DFT results

| Crystal | Space group | System | Theory | Remark | Result |
|---|---|---|---|---|---|
| Al2O3 on GaAs(001) (Ga-term.) | - | Ga atom (bonded to 1 O at 2.26 Å and 2 As at 2.58 to 2.65 Å; 0.0 Å from the defect's centre; 0.2 Å into the GaAs from the interface) at a Ga dangling bond (backed by two As and one O) (charge -1; 0.2 Å into the GaAs from the interface) in a stack | r2SCAN ΔSCF on HSE06 geometries | atoms' shifts narrowly missed their lab check; one small model of the interface; includes a wider rearrangement of the stack | E_B(Ga 2p, with defect) − E_B(Ga 2p, same atom without defect) -0.76 eV |
| one adsorbed ruthenium atom at a step with a triangular microfacet (B type) on the (0001) surface of magnesium | - | - | RPBE | the same calculation in r2SCAN+rVV10 missed its lab check on barriers; the adatom is metastable, as it's lower once it enters or rearranges the surface; it may sink or react before it hops; functionals disagree on its spin | migration barrier on the upper terrace, by hopping 0.135 eV; barrier to adatom hopping along the ascending step edge, on the lower terrace side 0.232 eV; activation energy for hopping down over the step edge, starting at the upper edge 0.690 eV; ES barrier for descent by hopping, E_saddle(step) − E_saddle(terrace) 0.555 eV; E_a for step descent by exchange (initial state at the upper step edge) 0.083 eV; saddle-point energy for step descent by exchange relative to the terrace-diffusion saddle point -0.052 eV |
| F-modified Cu(111) (6.1 F nm⁻² added to the bare surface) | - | recoil ejection of CuF from the surface, kick along the outward normal to the group CuF as a whole with ligands that it shared with its neighbours, which has 9 Cu-Cu and 2 F-Cu bonds to the surface and whose Cu lies 1.44 Å below the highest atom, 0.66 nm² cell at 0 K | RPBE on r2SCAN geometries | the same calculation in r2SCAN missed its lab check on differences between elements' cohesive energies | E_removal (neutral CuF to infinite separation, unrelaxed) 3.31 eV |
| gaseous Mo(SiH3O)(acac)2(OH) | - | acac: acetylacetonate | ωB97X-D3(BJ) | - | μ_tot 4.51 D |
| crystalline Si3Ge (P-4m2) with 3.8×10²⁰ cm⁻³ of In impurities at 3.12% Ge-site occupancy | - | neutral dopants arranged periodically in an ordered alloy, cell fixed to the undoped r2SCAN cell | r²SCAN | not checked against measurements | spin-orbit-induced change in the band-filling energy E_v − E_F of the undoped host at equivalent rigid-band hole doping 0.036 eV |
| gas-phase reaction Cr(CO)5(CNMe) → Cr(CO)4(CNMe) + CO | - | CNMe: methyl isocyanide | ωB97M-V//PBE0-D3(BJ) | this method missed its lab check | ΔG_rxn at 500 K and 1 bar 75 kJ/mol; ΔG_rxn at 700 K and 1 bar 40 kJ/mol |
| bare, distorted (100) surface of cubic TaN | - | N atom (in C6H18N3Sn; bonded to 2 C and Sn, and to Ta of the surface; one of 2 alike) of reacted Sn(NMe2)4 (split into C6H18N3Sn (on Ta) and C2H6N (on Ta)), adsorbate coverage of 0.65 per nm² | PBEsol ΔSCF on r2SCAN+rVV10 geometries | not checked against measurements; the thin slab distorts; the surface is metastable, as it has a lower form; the slab is probably too thin, so it may be 0.4 eV off; other products may be lower | N 1s BE shift vs. N bonded to 2 C and Sn in Sn(NMe2)4(g) (WF of adsorbate-free surface added) -0.81 eV |
| a-In–Ga–Zn–O with cation ratio In:Ga:Zn = 1:1:4 | - | In atom (bonded to 4 O and 1 H; to 5 O without the defect; 1.89 Å from the defect) at an O vacancy holding two H (charge 0; as two H on metals; the missing O was bonded to 2 In and 2 Zn; nearest metals In at 2.0 Å, Zn at 2.1 Å, Zn at 2.2 Å, In at 2.9 Å and Ga at 3.1 Å) | HSE06 on r2SCAN geometries | such values missed their lab check, which had only other elements; a learned potential made the glass | QCC C_Q for In-115 187 MHz |
| Si2N2O | #36 | Al_Si-Al_Si associate, energetically preferred configuration in each charge state | HSEsol | one charge would lose its carrier to a band; not checked against measurements | E(0/+) - E_VBM -0.05 eV; pressure coefficient of ε(+1/0) − E_V 14 meV/GPa; shift per unit pressure of the (+1/0) trap depth measured from the conduction band edge, E_C − E_T 45 meV/GPa |
| monoclinic HfO2 | - | Ta_Hf-Lu_Hf associate, +1 charge state, S = 1/2, symmetry close to C1 | PBEsol on HSE06 geometries | - | sum of Hf atomic spin populations -0.04 electrons; sum of Lu atomic spin populations 0.01 electrons; sum of O atomic spin populations 1.04 electrons; sum of Ta atomic spin populations 0.00 electrons |
| amorphous-phase MgAl2O4 | - | reaction Al-O + HF → Al-F + H-O of one molecule with one Al-O bond, site-averaged over 3 representative bonds | PBE0-D3(BJ) on r2SCAN+rVV10 geometries | the same calculation in r2SCAN+rVV10 missed its lab check on reaction energies; a learned potential made the glass; the search is unsure in glasses with a metal; many such bonds gave no path; at some sites the attacked bond doesn't fully break; at some sites it includes a lasting rearrangement of the glass | reaction energy relative to the gas-phase molecule and the pristine glass (negative = exothermic) -0.34 eV |
| the gas-phase ligand exchange BBr3 + GeH4 → BHBr2 + GeH3Br | - | - | transition-state theory with Eckart tunneling on ωB97M-V//ωB97X-D3(BJ) | not checked against measurements | log10 of the high-pressure-limit rate constant (cm³ molecule⁻¹ s⁻¹) at 100 °C -25.9; log10 of the high-pressure-limit rate constant (cm³ molecule⁻¹ s⁻¹) at 200 °C -23.2; log10 of the high-pressure-limit rate constant (cm³ molecule⁻¹ s⁻¹) at 300 °C -21.4; log10 of the high-pressure-limit rate constant (cm³ molecule⁻¹ s⁻¹) at 400 °C -20.1 |
| decomposition of Ni(CO)4* to Ni(CO)3* + CO* on CO-covered Ni/Si-terminated NiSi(111) at 6.9 CO/nm² | - | cell cross-section 1.16 nm^2 | RPBE//rev-vdW-DF2 | the surface itself rearranges; the layer rearranges into a higher form than its reference, and a lower one may exist | transition-state level on the energy profile, with the gas-phase reactant as zero 1.99 eV |
| a-In–Ga–Zn–O with cation ratio In:Ga:Zn = 1:1:2 | - | In atom (bonded to 5 O at 2.08 to 2.29 Å), defect-free, melt-quenched sample 8 | r²SCAN | such values missed their lab check, which had only other elements; a learned potential made the glass | QCC C_Q for In-115 242 MHz; EFG asymmetry parameter η 0.60 |
| amorphous In-Ga oxide (In:Ga = 1:5) | - | Ga atom (bonded to 4 O; 3.30 Å from the defect) at an O vacancy (charge 0; the missing O was bonded to 1 In and 2 Ga; nearest metals Ga at 1.6 Å, Ga at 2.1 Å, In at 2.2 Å, Ga at 3.0 Å and Ga at 3.3 Å) | HSE06 on r2SCAN geometries | such values missed their lab check; a learned potential made the glass | ⁷¹Ga quadrupole coupling C_Q (eQV_zz/h) 17.7 MHz |
| process SiH2(NH2)(SiH3) + H2O → SiH2(OH)(NH2) + SiH4 in the aqueous phase | - | undissociated solutes at 1 mol L⁻¹ in pure water, no explicit solvent molecules | PBE0-D3(BJ)/SMD//B3LYP-D4 | checked against only a few measurements | reaction Gibbs energy Δ_rG at 25 °C -94.5 kJ/mol |
| elementary step Al(CH3)3* → Al(CH3)2* + CH3* over Mo(321) in the presence of 3.0 preadsorbed (CH3)3CN species per nm² | - | cell cross-section 1.67 nm^2 | r2SCAN+rVV10//rev-vdW-DF2 | the same calculation in rev-vdW-DF2 missed its lab check on clean surfaces' barriers; it may split as it lands; the layer has a lower arrangement that the search missed; the layer rearranges into a higher form than its reference, and a lower one may exist; the search may have missed a lower arrangement of the layer | intrinsic activation energy of the surface step, from the adsorbed reactant 0.19 eV |
| InP | #216 | recoiling P atom, E_PKA = 9.09 eV, single run, coordination 4 In, 144-atom box, 0 K, recoil angle ≈3° to [111] and 68° to a PKA-to-neighbor bond vector, impact parameter b = 2.2 Å for In 4.4 Å ahead | RPBE on r2SCAN geometries | not checked against measurements | highest potential energy of any trajectory frame, referenced to the ideal crystal 7.47 eV |
| gaseous isopropanol (iPrOH) | - | O atom (bonded to H and C), isolated-molecule calculation | all-electron r2SCAN ΔSCF on r2SCAN+rVV10 geometries | - | XPS chemical shift of O 1s vs. O bonded to 2 H in H2O(g) -1.38 eV |
| Al/P co-doped tetragonal Hf0.5Zr0.5O2 (P42/nmc) with 3.12% Al and 3.12% P on the cation sites | - | fully relaxed, single Hf15Zr15AlPO64 SQS | r2SCAN+rVV10 | this method missed its lab check; the tetragonal cell is distorted, and is tetragonal only on average; the cell is held, and may deform if free | ⟨ε^S⟩, static relative permittivity 42.3; lowest eigenvalue of the clamped static dielectric tensor 21.1; intermediate principal static dielectric constant (strain-clamped) 48.2; highest principal component of the static clamped-strain permittivity 57.5 |
| first intermediate species in the splitting of the W–O linkage of WO2(OH)–OWO2OH (a molecular cluster model of WO3) by HF attack in water | - | 3 further explicit waters, etchant at 1 mol/L, a path on which the metal first binds the new group; at this point: with the bond whole and a new group other than water on the metal | B3LYP-D4/C-PCM | - | W–O(leaving group) distance 1.896 angstrom; W–F bond distance (new bond) 1.936 angstrom; bond angle between the newly attached and departing groups 151 degrees |
| shorted Hf0.5Zr0.5O2-based FeCAP (Pca21 phase, (001) orientation) with CoSi2(001) electrodes terminated by silicon | - | 8 cation planes thick, ordered alloy, fluorite-type CoSi2 strained to fit the film, abrupt single-domain model, polarization counted from cubic fluorite, with 1/2 O removed and 1/2 N added for each outermost cation at its top interface, polarized away from the top interface, at the interface that the polarization points away from | r2SCAN+rVV10 | not checked against measurements; the electrode is strained by up to 5.1% | maximum O–cation rumpling at the film's termination (positive for O outward) 1.11 angstrom |
| short-circuited Pt/PbTiO3/Pt heterostructure (tetragonal P4mm film, all layers (001)-oriented) | - | 17 cation planes thick, ending in TiO2, fcc Pt strained to fit the film, abrupt single-domain model, with Al in place of all the outermost cations at its top interface, polarized toward the top interface, reached by spontaneous reversal from the opposite polarity, planes counted from the interface that the polarization points away from | r2SCAN+rVV10 | not checked against measurements | out-of-plane polar cation–anion displacement δ_z in cation plane 1 0.23 angstrom; out-of-plane polar cation–anion displacement δ_z in cation plane 2 0.35 angstrom; out-of-plane polar cation–anion displacement δ_z in cation plane 3 0.29 angstrom; out-of-plane polar cation–anion displacement δ_z in cation plane 4 0.36 angstrom; out-of-plane polar cation–anion displacement δ_z in cation plane 5 0.28 angstrom; out-of-plane polar cation–anion displacement δ_z in cation plane 6 0.36 angstrom |
| ScAl7N8 | #8 | point defect Pt_Al, ordered alloy, Wyckoff position 2a, coordinated by 4 N at an average distance of 1.91 Å | HSE06 | spin-orbit coupling matters here, and is left out; less sure for a partly filled d or f shell; the host's gap may be too narrow | E(2-/-) - E_VBM 3.28 eV; E_CBM - E(2-/-) 2.06 eV; E(3-/2-) - E_VBM 3.97 eV; E_CBM - E(3-/2-) 1.38 eV |
| clean β-Ga2O3(010) surface | - | C atom (in C6H16NSi; bonded to H, N and 2 C; C-N 1.52 Å, C-C 1.53 Å) of reacted SiH3(NiPr2) (split into C6H16NSi (on Ga and O) and H (on Ga)), adsorbate coverage of 0.73 per nm² | r2SCAN+rVV10 | the surface is metastable, as it has a lower form; other products may be lower | length of the C–H bond 1.09 angstrom; height relative to the topmost heavy atom of the surface before adsorption 2.7 angstrom |
| wurtzite-type AlN with zinc substituted on 25% and germanium on 25% of the cation sites | - | zero external stress, single Al24Zn12Ge12N48 SQS cell, lowest-lying free (unconstrained) switching path found, 48-f.u. cell | r2SCAN+rVV10 | not checked against measurements | polarisation switching barrier 104.3 meV per formula unit |
| the reactant complex of the gas-phase protolysis Ta((CH3)3CN)(N(CH3)2)3 + HCOOH → Ta((CH3)3CN)(N(CH3)2)2(HCOO) + HN(CH3)2 | - | singlet | PW6B95-D3(BJ)//ωB97X-D3(BJ) | not checked against measurements | H − H(separated reactants) at 298 K -38.0 kJ/mol |
| elementary step Rh(acac)(CO)2* → Rh(CH3C(O)CHC(CH2)O)(CO)2* + H* on C2H5-precovered Rh(111) (5.1 C2H5/nm²) | - | 1.57 nm² cell, acac: acetylacetonate | rev-vdW-DF2 | this method missed its lab check on clean surfaces' barriers; the barrier may be too high, as the path starts above the reactants' lowest state | intrinsic activation energy of the surface step, from the adsorbed reactant 2.23 eV; transition-state level on the energy profile, with the gas-phase reactant as zero 0.58 eV; E_TS(covered) − E_TS(clean), both relative to the gas phase 3.50 eV |
| CH2OH(ads) on Ru(0001) with an initial acetylacetonate coverage of 2.5 per nm² | - | 1.59 nm² cell, acac: acetylacetonate | r2SCAN+rVV10//rev-vdW-DF2 | the same calculation in rev-vdW-DF2 missed its lab check on clean surfaces | formation energy relative to CH4(g), H2O(g) and H2(g) 0.95 eV |
| isolated Rh atom dissolved in borosilicate glass (B/Si = 4/15) | - | q = 0, average of the lowest-energy sites of the cells | r²SCAN | the glass is a bond-switching model | Q_B(Rh) 0.22 e; total spin moment M_tot 1 Bohr magnetons |
| m-ZrO2 | - | point defect Pd_Zr, spin-polarized, total moment 0 μB at charge state -2 and 1 μB at charge state -3 | r²SCAN | this method missed its lab check | E(3-/2-) - E_VBM 3.50 eV; E_CBM - E(3-/2-) 0.66 eV |
| one Sr atom on free-standing monolayer 1H-MoTe2 with two Te vacancies, one in each face and as close as they can be | - | - | r2SCAN+rVV10 | this method missed its lab check | E_b at the lowest-energy site, relative to the free atom (positive = bound) 4.14 eV; energy of the transition state for crossing the sheet, with the free atom as zero -2.28 eV; energy relative to bulk Sr at its deepest site -2.16 eV; transition-state energy of through-layer migration, bulk strontium as reference -0.30 eV; ΔE_min (ref. adatom on pristine sheet) -2.71 eV; energy change from an adatom on the pristine sheet to the transition state for crossing the sheet -0.86 eV |